DFT (PBEsol) predicts that polar orthorhombic (Pca21) ZrO2 with La on 12.5% of the cation sites and F on 6.25% of the anion sites (stress-free, one quasi-random Zr28La4O60F4 cell, lowest unconstrained path found for polarization reversal in 32 formula units) (remark: not checked against measurements) has a switching barrier Eb of 37.7 meV per formula unit.
r2SCAN meta-GGA gives Ti-substituted Pca2₁ ZrO₂, 9.38% of cation sites (stress-free, one Zr₂₉Ti₃O₆₄ SQS, homogeneous ferroelectric reversal along the tetragonal-mediated path) (remark: not checked against measurements) a switching barrier Eb of 32.7 meV per formula unit, an energy difference between the reversed and initial states at fixed dopant positions of 6.2 meV per formula unit and a Ps = ΔP/2 along the c axis of 46.0 μC/cm².
r2SCAN meta-GGA gives orthorhombic Pca2_1 ZrO₂ with Gd and Ti on 6.25% and 3.12% of the cation sites and compensating V_O on 1.56% of the O sites (unstressed, a single quasi-random Zr₂₉Gd₂TiO₆₃ supercell, uniform P reversal in which polar and spacer layers trade places) (remark: not checked against measurements) a switching barrier Eb of 20.1 meV per formula unit, an energy difference between the reversed and initial states at fixed dopant positions of 7.1 meV per formula unit and a Ps = ΔP/2 along the c axis of 44.5 μC/cm².
DFT (PBEsol) predicts that polar orthorhombic (Pca21) Hf0.5Zr0.5O2 with Co on 6.25% of the cation sites and compensating vacancies on 3.12% of the O sites (stress-free, one quasi-random Hf15Zr15Co2O62 cell, uniform polarization reversal through the tetragonal structure) (remark: not checked against measurements; the tetragonal structure is distorted) has a switching barrier Eb of 36.9 meV per formula unit, an energy difference between the reversed and initial states at fixed dopant positions of 4.7 meV per formula unit and a Ps = ΔP/2 along the c axis of 46.9 μC/cm².
HSE06 on r2SCAN+rVV10 geometries gives Ge-substituted Pca2₁ Hf₀.₅Zr₀.₅O₂, 6.25% of cation sites (Hf₁₅Zr₁₅Ge₂O₆₄ SQS (one configuration), (001) film strained biaxially by -2%, collective polarization reversal, anions crossing the cation planes, Pbcm-mediated) (remark: not checked against measurements) a switching barrier Eb of 165.3 meV per formula unit.
r2SCAN+rVV10 predicts that polar orthorhombic (Pca21) ZrO2 with Gd on 6.25% of the cation sites, Si on 3.12% of the cation sites and compensating vacancies on 1.56% of the O sites (stress-free, one quasi-random Zr29Gd2SiO63 cell, lowest unconstrained path found for polarization reversal in 32 formula units) (remark: not checked against measurements; its saddle is one of uniform reversal) has a switching barrier Eb of 35.9 meV per formula unit.
DFT (PBEsol) predicts that Ce-substituted Pca2₁ ZrO₂, 3.12% of cation sites (unstressed, a single quasi-random Zr₃₁CeO₆₄ supercell, uniform P reversal in which polar and spacer layers trade places) (remark: not checked against measurements) has a switching barrier Eb of 35.7 meV per formula unit, an energy difference between the reversed and initial states at fixed dopant positions of -0.1 meV per formula unit and a Ps = ΔP/2 along the c axis of 53.0 μC/cm².
r2SCAN meta-GGA predicts that La-substituted wurtzite AlN (16.7% cation-site substitution) (Al₄₀La₈N₄₈ SQS (one configuration), (0001) film strained biaxially by -1%, homogeneous +P to -P or reverse switching through the layered hexagonal structure) (remark: not checked against measurements) has a switching barrier Eb of 458.9 meV per formula unit, an energy difference between the reversed and initial states at fixed dopant positions of 11.3 meV per formula unit and a Ps = ΔP/2 along the c axis of 126.2 μC/cm².
r2SCAN meta-GGA gives wurtzite AlN with Mg on 16.7% of the cation sites and Zr on 16.7% of the cation sites (stress-free, one quasi-random Al32Mg8Zr8N48 cell, lowest unconstrained path found for polarization reversal in 48 formula units) (remark: not checked against measurements) a switching barrier Eb of 57.7 meV per formula unit.
DFT-LDA predicts that polar orthorhombic (Pca21) Hf₀.₅Zr₀.₅O₂ with Al on 6.25% of the cation sites and compensating vacancies on 1.56% of the O sites ((001) film biaxially strained by -3%, one Hf₁₅Zr₁₅Al₂O₆₃ SQS, P reversal in 32 f.u., lowest path found, path unconstrained) (remark: not checked against measurements) has a switching barrier Eb of 31.7 meV per formula unit.
HSE06 on r2SCAN+rVV10 geometries predicts that ZrO₂ (polar orthorhombic, No. 29) doped with Sc and Ta on 6.25% and 6.25% of the cation sites respectively (no applied stress, one quasirandom Zr₂₈Sc₂Ta₂O₆₄ supercell, single-domain homogeneous reversal, Pbcm-mediated, O crossing from one side of the cation planes to the other) (remark: not checked against measurements) has a switching barrier Eb of 159.2 meV per formula unit.
r2SCAN meta-GGA gives polar orthorhombic (Pca21) Hf₀.₅Zr₀.₅O₂ with Sc on 6.25% of the cation sites and compensating vacancies on 1.56% of the O sites (uniform switching through the tetragonal structure, (001) film, ε_biax = -2%, one quasirandom Hf₁₅Zr₁₅Sc₂O₆₃ cell) (remark: not checked against measurements) a switching barrier Eb of 48.7 meV per formula unit, an energy difference between the reversed and initial states at fixed dopant positions of 6.8 meV per formula unit and a Ps = ΔP/2 along the c axis of 54.6 μC/cm².